At the r²SCAN level, Ni$_{3}$Pt in Imm2, no. 44 shows a zz component of the Pt electric-field-gradient tensor in its principal axis system of -7.72 ×10²¹ V/m² and a Pt-site field-gradient asymmetry parameter of 0.49. At the r²SCAN level, ScAuSi in P-6m2, no. 187 shows a zz component of the Au electric-field-gradient tensor in its principal axis system of 8.79 ×10²¹ V/m², an Au-site field-gradient asymmetry parameter of 0.00, an Au quadrupolar coupling constant C$_{Q}$ (absolute value) of 116 MHz and a maximum gold nuclear quadrupole resonance (NQR) frequency of 58.1 MHz.